DFT results

r2SCAN+D4 run on rhombohedral In2Ga2PAs3 [No. 160] finished: calculated minimum direct energy gap = 0.260 eV
PBEsol run on cubic LiCaCoH6 [No. 216] finished: calculated minimum direct energy gap = 1.876 eV